Calculated properties

At the PBEsol level, Ag2RuW (space group Amm2, orthorhombic) shows a mean density of states in a window of roughly ±0.2 eV centred on EF of 0.719 states/eV per atom, a Hill shear modulus of 60.83 GPa, an E_Hill of 160.9 GPa, a Poisson's ratio (Voigt–Reuss–Hill average) of 0.322, a longitudinal sound speed in the polycrystalline material of 4.162 km s⁻¹ and a polycrystalline shear wave velocity of 2.130 km s⁻¹. According to EAM (force field), Ag4PtPd3 (space group C222, orthorhombic) has a polycrystalline shear wave velocity of 1.855 km s⁻¹ and a θD from the mean sound velocity of 249.6 K. According to HSE06, WMoY2O8 (space group C2, monoclinic) has a net spin moment of 0.17 μB/atom. At the HSE06 level, Co2Zr2Ca (space group I4/mmm, tetragonal) shows a cell volume per atom of 19.7 Å³/atom. According to HISS, Ga2Zn5S8 (space group I-4m2, tetragonal) has a calculated minimum direct energy gap of 3.556 eV. At the PET-OMat-S (machine-learned potential) level, SnTiBa2O6 (space group Fm-3m, cubic) (under 3 GPa pressure) shows an orientation-averaged phonon thermal conductivity at room temperature of 6.633 W m-1 K-1 and a mean phonon thermal conductivity κph at room temperature, excluding phonon-isotope scattering of 6.691 W m-1 K-1. At the HISS+SOC level, Hf4AuZnN2 (space group P-6m2) shows a calculated band gap of 0.00 eV. According to SOGGA11, Mo5Ti (space group C2/m, monoclinic) has a calculated band gap of 0.00 eV. At the PBEsol level, CdHg3S4 (space group P-43m) shows a cell volume per atom of 25.4 Å³/atom. At the AM05 level, AlSnCsF6 (space group P1, triclinic) shows a calculated minimum direct energy gap of 4.908 eV. According to HSE06, TlBa2RbI6 (space group R3, rhombohedral) has a formation energy from the elements of -1.75 eV per atom. At the TM level, Co2BaSb2 (space group I4/mmm, tetragonal) (in the unit cell of BaRh2Sb2) shows a mean density of states in a window of roughly ±0.2 eV centred on EF of 0.719 states/eV per atom, a spin polarization ratio near the Fermi energy of 19.26 % and a largest on-site spin moment of 0.622 Bohr magnetons. At the PBEsol level, Mg2CdZnTe4 (space group P-4m2) (at 1.5 GPa) shows a wavenumber of the lowest-lying optical phonon at the Brillouin zone centre (negative if imaginary) of 29.49 cm^-1, an average electronic part of the relative permittivity of 7.115 and a mean long-wavelength refractive index of 2.667. At the HSE06 level, In2GeBr2I2 (space group C2/m) (on the lattice of In2SnBr2I2) shows a calculated minimum direct energy gap of 1.847 eV. At the HSE06 level, barium zincate (space group Cmcm, orthorhombic) (under 10 GPa pressure) shows a calculated band gap of 4.18 eV. According to SCAN+rVV10, Sc6O (space group P-31m, trigonal) (under 1.5 GPa pressure) has a cell volume per atom of 20.4 Å³/atom. At the PBEsol level, Ni6TaSb (space group Cmmm) shows a compression modulus of 219 GPa. At the r²SCAN+D3(BJ)-ATM+SOC level, δ-hafnium mononitride (under biaxial strain of -1% in the (111) plane) shows a resistivity–mean free path product in the basal plane of 6.873 10⁻¹⁶ Ω m², a c-axis resistivity scaling figure of merit (ρ0λ) of 6.755 10⁻¹⁶ Ω m², an energy difference ΔE with respect to the unstrained lattice of 3.534 meV/atom and an average of the two in-plane principal stresses (tension taken as positive) of -4.961 GPa. At the PBEsol level, TiNbSi2As2 (space group P4mm) shows a compression modulus of 152 GPa. According to rev-vdW-DF2, InAlSi2 (space group P4/mmm) has a formation energy from the elements of 0.32 eV per atom. According to PET-MAD-S 1.6 (machine-learned potential), Li2RbSbBr6 (space group R-3, rhombohedral) (+1.6% (0001) biaxial strain, out-of-plane dimension fixed) has an energy difference ΔE with respect to the unstrained lattice of 1.990 meV/atom and an average of the two in-plane principal stresses (tension taken as positive) of 0.562 GPa. At the HISS+SOC level, CsK2AsO4 (space group I-42m) (at 5 GPa) shows a calculated minimum direct energy gap of 6.709 eV. According to r²SCAN+rVV10, Mn2Hg2CdO5 (space group R3m, rhombohedral) (in the unit cell of CdHg2Zn2O5) has a mean density of states in a window of roughly ±0.2 eV centred on EF of 0.183 states/eV per atom, a spin polarization ratio near the Fermi energy of 57.07 % and a largest on-site spin moment of 3.957 Bohr magnetons. According to LDA (VWN), PbMoY (space group P4/nmm, tetragonal) has a calculated band gap of 0.00 eV. According to HSE06, Pb5Si3 (space group Cm, monoclinic) (in the unit cell of Sn5Si3) has a mean density of states in a window of roughly ±0.2 eV centred on EF of 0.065 states/eV per atom. At the r2SCAN level, NaSr2AcTe2Se2 (space group P2/m) (+1% uniaxial strain along [010]) shows a cell volume per atom of 34.0 Å³/atom. At the PBEsol level, Au2Pt (space group P-3m1, trigonal) shows a cell volume per atom of 16.3 Å³/atom. According to PBEsol, VTiHfN3 (space group P3m1, trigonal) (under biaxial strain of +0.8% in the (0001) plane) has a wavenumber of the lowest-lying optical phonon at the Brillouin zone centre (negative if imaginary) of 139.3 cm^-1. At the PBEsol+D3(BJ) level, Ga2NP (space group P3m1, trigonal) (remark: doubtful: the average over energy may be far from the value at the Fermi level itself, and can even change the other way) shows a mean density of states in a window of roughly ±0.2 eV centred on EF of 0.082 states/eV per atom. According to HISS+SOC, Tl2Ga2S3Te (space group P3m1) has a calculated minimum direct energy gap of 0.893 eV. At the PBEsol level, Hf2Nb2CN3 (space group P-3m1) shows a mean density of states in a window of roughly ±0.2 eV centred on EF of 0.327 states/eV per atom, a Hill shear modulus of 163.8 GPa, an E_Hill of 414.0 GPa, a c11 of 535.0 GPa, a c12 of 179.1 GPa and a c13 of 154.0 GPa. According to LDA, SrLi4Sb2 (space group R-3m, rhombohedral) has a formation energy from the elements of -0.83 eV per atom.